First-principles data

the gas-phase reaction TaO(OiPr)3 → Ta(O)H(OiPr)2 + Me2CO was studied in PBE0-D3(BJ), where its magnitude of the imaginary frequency at the transition state equals 148 1/cm, its d_TS(C-H), breaking bond equals 2.064 Å, its d_TS(Ta-O), breaking bond equals 2.243 Å and its Ta···H separation in the TS structure for the nascent bond equals 1.847 Å.